Formula & Space group & Case & Method & V/N [Å³/atom] \\
\hline
intermetallic FePd & P-6m2 & - & rVV10 & 14.2 \\
rocksalt SrTe & - & biaxial ε∥ = +1.6%, (001) plane & LDA & 36.0 \\
Ga5Te3S2 & I4/mmm & - & GGA-PBEsol & 22.1 \\
VWO5 & Pmn21 & - & GGA-PBE & 13.2 \\
Y2GaSn2As & Amm2 & -0.8% uniaxial strain along [100] & GGA-PBE & 24.1 \\
intermetallic NbRh2CuAl8 & Cmmm & - & GGA-PBE & 18.0 \\
silver sodium chloride (AgNa4Cl5) & Immm & biaxial ε∥ = -1.5%, (001) plane & CHGNet 0.3.0 (machine-learned potential) & 22.5 \\
Zr6AlSiC4 & P-6m2 & - & GGA-PBE & 15.6 \\
silver copper chloride (AgCuCl2) & P4/mmm & - & GGA-PBE & 19.7 \\
Ga2PN & P-4m2 & P222 atomic arrangement & GGA-PBEsol & 15.4 \\
LuScSi2O7 & C2 & C2 order with 100% unlike pairs & r²SCAN & 12.0 \\
CsPbBrCl2 & P4/mmm & - & GGA-PBEsol & 37.1 \\